Computed values

* K<sub>3</sub>NaMgCl<sub>6</sub> (R-3c, No. 167): r2SCAN magnetic moment 0.00 μB/atom
* AuTeBr<sub>7</sub> (Cm, No. 8): r2SCAN+D4 magnetic moment 0.00 μB/atom